With transition-state theory on r2SCAN+rVV10, we obtain for the reaction MoCl5 → MoCl4* + Cl* at a full inhibitor layer of benzaldehyde (bound by benzaldehyde → C7H5O* + ½ H2; 2.0 per nm²) on bare W(110) (1.48 nm² cell, gas at 10 Pa) (remark: not checked against measurements; an unconfirmed saddle; other bonds change too; the inhibitors move aside, over an unknown barrier; with estimated vibrations) a base-10 logarithm of the Arrhenius A factor for reaction from the adsorbed precursor state in s⁻¹ at 400 °C of 13.2 and a log10(k/s⁻¹) from the adsorbed state at 400 °C of 2.1.
With transition-state theory on r2SCAN+rVV10, we obtain for the reaction O-H* + Ru(PhEt)(Et-chd) → O-Ru(PhEt)(Et-chd·H)* (Ru(PhEt)(Et-chd) = (1-ethyl-1,4-cyclohexadiene)(ethylbenzene)ruthenium) at a full inhibitor layer of acetic acid (bound by AcOH + OH* → C2H3O2* + H2O; 3.4 per nm²) on amorphous SiO2 with 4.1 OH per nm² (1.45 nm² cell, gas at 10 Pa) (remark: not checked against measurements; a spectator ligand has slipped on or left its metal; an unconfirmed saddle; one patch of a glass that a learned potential made; the slab has a lower form; with estimated vibrations) a base-10 logarithm of the Arrhenius A factor for reaction from the adsorbed precursor state in s⁻¹ at 250 °C of 13.0 and a log10(k/s⁻¹) from the adsorbed state at 250 °C of -13.7.
Calculations on the reaction Hf(NMe2)4 → HfC8H24N4(H)* (in which the surface's O-H bond parts, with what it took from the surface in brackets; Hf(NMe2)4 = tetrakis(dimethylamido)hafnium) at a full inhibitor layer of bis(dimethylamino)dimethylsilane (bound by SiMe2(NMe2)2 + H* → SiC4H12N* + C2H7N; 1.7 per nm²), less one molecule per cell, on a-HfO2 with an OH site density of 6.7 sites/nm² (1.19 nm² periodic slab, gas held at 10 Pa) with transition-state theory on r2SCAN+rVV10 (remark: not checked against measurements; one patch of a glass that a learned potential made; other bonds change too; with estimated vibrations) yield a base-10 logarithm of the Arrhenius A factor for reaction from the adsorbed precursor state in s⁻¹ at 250 °C of 9.9 and a log10(k/s⁻¹) from the adsorbed state at 250 °C of 10.5.
With transition-state theory on r2SCAN+rVV10, we obtain for the reaction [C4H7O]* + HfCl4 → Cl* + [C4H7O]HfCl3* at a full inhibitor layer of butanal (bound by butanal → C4H7O* + ½ H2; 5.6 per nm²), less one molecule per cell, on clean (100) surface of TiN (1.78 nm² periodic slab, gas held at 10 Pa) (remark: not checked against measurements; from a constrained structure, not a true saddle; the rate leaves out the wait in a deeper state, so may be far too fast; the top may be a constrained point on the way into the layer; with estimated vibrations) a base-10 logarithm of the Arrhenius A factor for reaction from the adsorbed precursor state in s⁻¹ at 250 °C of 12.1 and a log10(k/s⁻¹) from the adsorbed state at 250 °C of 10.4.
With transition-state theory on r2SCAN+rVV10, we obtain for the reaction Hf(NMe2)4 → C8H23HfN4* + H* (by C-H scission; Hf(NMe2)4 = tetrakis(dimethylamido)hafnium) at a full inhibitor layer of butanethiol (bound by BuSH → C4H9S* + ½ H2; 5.6 per nm²) on Cu(110) (clean surface) (1.08 nm² periodic slab, gas held at 10 Pa) (remark: not checked against measurements; a surface atom is drawn up, over an unknown barrier; from a constrained structure, not a true saddle; the inhibitors move aside, over an unknown barrier; with estimated vibrations) a base-10 logarithm of the Arrhenius A factor for reaction from the adsorbed precursor state in s⁻¹ at 250 °C of 9.9 and a log10(k/s⁻¹) from the adsorbed state at 250 °C of -22.8.
Calculations on the reaction Ru(tmm)(CO)3 → Ru(tmm)(CO)2* + CO (Ru(tmm)(CO)3 = tricarbonyl(trimethylenemethane)ruthenium) at a full inhibitor layer of benzoic acid (bound by PhCOOH + NH2* → C7H5O2* + NH3; 4.3 per nm²), less one molecule per cell, on amorphous Si3N4 with 4.3 NH2 and 4.3 NH per nm² (1.16 nm² cell, gas at 10 Pa) with transition-state theory on r2SCAN+rVV10 (remark: not checked against measurements; a higher saddle may lie on the way; from a constrained structure, not a true saddle; its edge-sharing tetrahedra may be unusually reactive; one patch of a glass that a learned potential made; the slab has a lower form; with estimated vibrations) yield a base-10 logarithm of the Arrhenius A factor for reaction from the adsorbed precursor state in s⁻¹ at 250 °C of 13.5 and a log10(k/s⁻¹) from the adsorbed state at 250 °C of -15.8.
Calculations on the reaction O-H* + HfCp2Me2 → O-Hf(C5H5)Me2* + CpH (HfCp2Me2 = bis(cyclopentadienyl)dimethylhafnium) on a-Al2O3 with an OH site density of 7.2 sites/nm² (1.11 nm² periodic slab, gas held at 10 Pa) with transition-state theory on r2SCAN+rVV10 (remark: this method missed its lab check on sticking probabilities; a lower path may exist; includes a surface proton's move; one patch of a glass that a learned potential made; the slab has a lower form; with estimated vibrations) yield a base-10 logarithm of the Arrhenius A factor for reaction from the adsorbed precursor state in s⁻¹ at 250 °C of 13.0 and a log10(k/s⁻¹) from the adsorbed state at 250 °C of 6.1.
Calculations on the reaction O-H* + Hf(NMe2)4 → O-Hf(NMe2)3* + HNMe2 (Hf(NMe2)4 = tetrakis(dimethylamido)hafnium) at a full inhibitor layer of butanethiol (bound by BuSH + OH* → C4H9S* + H2O; 3.0 per nm²) on hydroxylated m-ZrO2(-111) with 4.5 bridging OH/nm² (1.33 nm² periodic slab, gas held at 10 Pa) with transition-state theory on r2SCAN+rVV10 (remark: not checked against measurements; with estimated vibrations) yield a base-10 logarithm of the Arrhenius A factor for reaction from the adsorbed precursor state in s⁻¹ at 250 °C of 7.1 and a log10(k/s⁻¹) from the adsorbed state at 250 °C of -4.7.
Calculations on the reaction MoO2Cl2 → MoOCl2* + O* at a full inhibitor layer of acetic acid (bound by AcOH → C2H3O2* + ½ H2; 7.6 per nm²), less one molecule per cell, on bare Ru(0001) (1.57 nm² cell, gas at 10 Pa) with transition-state theory on r2SCAN+rVV10 (remark: not checked against measurements; an unconfirmed saddle; the adsorbed precursor is ionized, so this holds only at about one per cell; with estimated vibrations) yield a base-10 logarithm of the Arrhenius A factor for reaction from the adsorbed precursor state in s⁻¹ at 400 °C of 12.3 and a log10(k/s⁻¹) from the adsorbed state at 400 °C of 9.8.
Calculations on the reaction [C5H4N]* + Ru(EtCp)2 → EtCp* + [C5H4N]Ru(EtCp)* (Ru(EtCp)2 = bis(ethylcyclopentadienyl)ruthenium) at a full inhibitor layer of pyridine (bound by pyridine → C5H4N* + ½ H2; 4.6 per nm²) on Mo(110) (clean surface) (1.54 nm² periodic slab, gas held at 10 Pa) with transition-state theory on r2SCAN+rVV10 (remark: not checked against measurements; from a constrained structure, not a true saddle; with estimated vibrations) yield a base-10 logarithm of the Arrhenius A factor for reaction from the adsorbed precursor state in s⁻¹ at 250 °C of 12.9 and a log10(k/s⁻¹) from the adsorbed state at 250 °C of -45.1.
With transition-state theory on r2SCAN+rVV10, we obtain for the reaction hexyne → C6H9* + H* (by C-H scission; hexyne = 3-hexyne) on native oxide of tungsten, modeled as amorphous WO3 with 4.1 OH per nm² (1.46 nm² periodic slab, gas held at 10 Pa) (remark: this method missed its lab check on sticking probabilities; a lower path may exist; a spin crossing wasn't calculated; its electronic state is in doubt; one patch of a glass that a learned potential made; with estimated vibrations) a base-10 logarithm of the Arrhenius A factor for reaction from the adsorbed precursor state in s⁻¹ at 250 °C of 12.2 and a log10(k/s⁻¹) from the adsorbed state at 250 °C of -5.6.
With transition-state theory on r2SCAN+rVV10, we obtain for the reaction O-[C6H11]* + Hf(NMe2)4 → O-Hf(NMe2)3* + [C6H11]NMe2 (Hf(NMe2)4 = tetrakis(dimethylamido)hafnium) at a full inhibitor layer of 3-hexyne (bound by hexyne + H* → C6H11*; 2.7 per nm²), less one molecule per cell, on amorphous TiO2 with 4.1 OH per nm² (1.46 nm² cell, gas at 10 Pa) (remark: not checked against measurements; one patch of a glass that a learned potential made; with estimated vibrations) a base-10 logarithm of the Arrhenius A factor for reaction from the adsorbed precursor state in s⁻¹ at 250 °C of 9.4 and a log10(k/s⁻¹) from the adsorbed state at 250 °C of 4.8.